{"formula": "In8P6AsSb", "sg": "Cm", "xc": "PET-MAD-S 1.6 (machine-learned potential)", "Voigt–Reuss–Hill shear modulus [GPa]": 27.74, "VRH Young's modulus [GPa]": 72.16}
{"formula": "In3P2Sb", "sg": "I-4m2", "xc": "MACE-MPA-0 (machine-learned potential)", "Voigt–Reuss–Hill shear modulus [GPa]": 22.49, "VRH Young's modulus [GPa]": 59.50, "elastic modulus C11 [GPa]": 90.46, "elastic modulus C12 [GPa]": 32.10, "elastic modulus C13 [GPa]": 45.87, "elastic modulus C33 [GPa]": 74.70}